Calculated properties

crystal	space group	system	method	remark	result
interstitial C at the metastable form of the coincidence interface of Si-terminated NiSi2(111) with O-terminated α-quartz SiO2(0001)	-	most stable interstitial site, one solute atom per 0.88 nm², matched at 7:4 surface cells, rotated by 19.1°, SiO2 strained by 2.4% and 2.4%	r²SCAN	not checked against measurements; an idealized interface, with no sites tried inside the SiO2; the partner has distorted; the clean interface may be only metastable	segregation energy referenced to an interstitial site in bulk NiSi₂ (negative values favor segregation) -2.59 eV
m-hafnium oxide	-	Sc_{Hf} defect, charge 0, spin 1/2, about C1 symmetry, nucleus: O with 3 Hf at 2.03 to 2.16 Å, 2.77 Å from the atom with the most spin	r²SCAN on HSE06 geometries	a lower, rearranged state exists; in a test radical the isotropic part was over 25% off the all-electron value	Fermi contact hyperfine coupling a_iso of ¹⁷O -11.4 MHz; uniaxial hyperfine constant b of the oxygen-17 nucleus (A∥ = a + 2b) -11.5 MHz
[Co(H₂O)₆]³⁺ + NO₃⁻ ⇌ [Co(NO₃)(H₂O)₅]²⁺ + H₂O in water	-	ligand, in any protonation state: nitrate	PBE0-D3(BJ)/SMD//B3LYP-D4 with no outer waters	the same calculation in ωB97M-V/SMD missed its lab check; the method's mean absolute error on like measurements is 8.8 log units	common logarithm of the equilibrium binding constant at 25 °C 6.1
CH₃CH(CH₃)NCH* dissociation into CH₃CH(CH₃)N* and CH* on the Al/Ni-terminated NiAl(110) surface	-	-	harmonic transition-state theory on r²SCAN+rVV10//rev-vdW-DF2	the same calculation in rev-vdW-DF2 missed its lab check on barriers	decadic logarithm of the forward rate coefficient in s⁻¹ at 200 °C 1.8; decadic logarithm of the forward rate coefficient in s⁻¹ at 300 °C 3.7; decadic logarithm of the forward rate coefficient in s⁻¹ at 400 °C 5.1; log10 of the reverse reaction rate per site in s⁻¹ at unit coverages and 300 °C 1.3
bond-breaking step that turns adsorbed CNH₂ into adsorbed CNH plus hydrogen adatom on Al/Ir-terminated IrAl(110)	-	-	rev-vdW-DF2	not checked against measurements	reaction energy for separately adsorbed reactants and products -0.11 eV
bare Ru(0001)	-	reaction [C2H5O]* + Ru(dmbd)(CO)3 → [C2H5O]Ru(dmbd)(CO)2* + CO (Ru(dmbd)(CO)3 = tricarbonyl(2,3-dimethylbutadiene)ruthenium) at a full inhibitor layer of ethanol (bound by EtOH → C2H5O* + ½ H2; 5.7 per nm²), less one molecule per cell,, 1.57 nm² cell	rev-vdW-DF2//r²SCAN+rVV10	not checked against measurements; the top may be a constrained point on the way into the layer	ΔETS (vs. separated reactants) 1.01 eV
gaseous CCl2Br	-	name: bromodichloromethyl radical	binary-encounter-Bethe (BEB) theory on Hartree-Fock orbitals with an ωB97M-V threshold	not checked against measurements	total electron impact ionisation cross-section at 10 eV 0.169 Å²; total electron impact ionisation cross-section at 12 eV 0.393 Å²; total electron impact ionisation cross-section at 15 eV 1.66 Å²; total electron impact ionisation cross-section at 20 eV 4.32 Å²; total electron impact ionisation cross-section at 30 eV 8.01 Å²; total electron impact ionisation cross-section at 50 eV 11.0 Å²
homogeneous gas reaction of Pt(CH₃)₂ with N₂O yielding PtO(CH₃)₂ and N₂ by transfer of an oxygen atom	-	-	r²SCAN-D4//ωB97X-D3(BJ)	the same calculation in ωB97M-V missed its lab check on transition metals' reaction enthalpies	298 K reaction enthalpy -79.3 kJ/mol
isolated neutral Li–Pb atom pair	-	lowest electronic state found, spin-unrestricted	scalar-relativistic ωB97M-V	unlike r2SCAN's	N↑ − N↓ at 1.5 Å separation 1
rock salt GaN with Zn on 4.17% of the cation sites and Hf on 4.17% of the cation sites	-	stress-free, one quasi-random Ga44Zn2Hf2N48 cell	LDA	not checked against measurements	cell length a 4.206 Å
gas-phase reaction PtF5 → PtF4 + F	-	-	CCSD(T)//PBE0-D3(BJ)	not checked against measurements; the program warned about an electronic state; spin-orbit coupling is treated only roughly	ΔH_298K of reaction 152.2 kJ/mol
copper dialuminide (CuAl₂)	#140	Ge diffusion by exchange with a vacancy, on Al's site, paired with a vacancy of Al, rich limits set by the pure elements or spontaneous vacancies, ignoring other compounds	PBEsol on r²SCAN geometries	the same calculation in r2SCAN missed its lab check; diffusion in real samples may be far faster	Q with thermal equilibrium vacancies (Cu-rich limit) 1.88 eV; Q with thermal equilibrium vacancies (Al-rich limit) 2.14 eV
the gas-phase dissociative electron attachment e⁻ + Zn(OH)(Me-amd) → Zn(OH) + Me-amd⁻	-	Me-amd: N,N'-dimethylacetamidinato	ωB97M-V//ωB97X-D3(BJ)	not checked against measurements	0 K thermochemical limit for the reaction 1.95 eV
non-crystalline Ga₂O₃	-	O atom (bonded to 3 Ga; 2.60 Å from the defect) at an O vacancy (charge +2; the missing O was bonded to 3 Ga; nearest metals Ga at 2.0 Å, Ga at 2.1 Å, Ga at 2.7 Å, Ga at 3.0 Å and Ga at 3.0 Å)	LAK on r²SCAN geometries	such values missed their lab check; a learned potential made the glass	oxygen-17 quadrupolar coupling C_Q 4.05 MHz
dissociation step SiN(a) → N(a) + Si(a) on a C54-type TiSi₂(111) slab terminated by Si	-	-	harmonic transition-state theory on rev-vdW-DF2	this method missed its lab check on barriers; the surface itself rearranges	log10 of the reverse reaction rate per site in s⁻¹ at unit coverages and 300 °C 8.0
clean (100)-oriented TiN surface	-	chlorotrimethylsilane adsorbed, 1.16 nm² cell	transition-state theory on r²SCAN+rVV10	not checked against measurements; its electronic state is in doubt	Arrhenius E_des for intact molecular desorption at 250 °C 0.61 eV; log10 of the pre-exponential factor for molecular desorption in s⁻¹ at 250 °C 16.2; log10 of the molecular desorption rate constant in s⁻¹ at 150 °C 8.9; log10 of the molecular desorption rate constant in s⁻¹ at 250 °C 10.3; log10 of the molecular desorption rate constant in s⁻¹ at 350 °C 11.2; log10 of the molecular desorption rate constant in s⁻¹ at 450 °C 11.9